Calculated properties

tetragonal PbTiO₃ in No. 99 (temperature: 300) was studied in Boltzmann equation in PBEsol, where its mean lattice thermal conductivity at 300 K by the Boltzmann equation in PBEsol equals 4.75 W/(m K), its lattice thermal conductivity in its worst direction at 300 K by the Boltzmann equation in PBEsol equals 3.24 W/(m K), its ratio of the best direction's lattice thermal conductivity to the worst's at 300 K by the Boltzmann equation in PBEsol equals 1.70, its mean width of the phonons, as a share of their frequency, at 300 K by the Boltzmann equation in PBEsol equals 3.99 % and its share of the lattice thermal conductivity that is tunnelling between modes at 300 K by the Boltzmann equation in PBEsol equals 8.82 %. In experiments on PbTiO3 (P4mm), the thermal conductivity is 2 W/(m K) (single crystal).
Within Boltzmann equation in PBEsol, Cu2ZnGeTeS3 in P1 (temperature: 300) is found to have a mean lattice thermal conductivity at 300 K by the Boltzmann equation in PBEsol of 7.25 W/(m K), a lattice thermal conductivity in its worst direction at 300 K by the Boltzmann equation in PBEsol of 6.95 W/(m K), a ratio of the best direction's lattice thermal conductivity to the worst's at 300 K by the Boltzmann equation in PBEsol of 1.10, a mean width of the phonons, as a share of their frequency, at 300 K by the Boltzmann equation in PBEsol of 1.94 % and a share of the lattice thermal conductivity that is tunnelling between modes at 300 K by the Boltzmann equation in PBEsol of 1.34 %.